First-principles data

Cu at the (20-21)[1-210] symmetric tilt grain boundary in hcp Ru, 1.39 solute atoms per nm² by r²SCAN (remark: this method missed its lab check) => most negative segregation energy among the sites, from the most stable site in bulk Ru (negative = attractive) -0.58 eV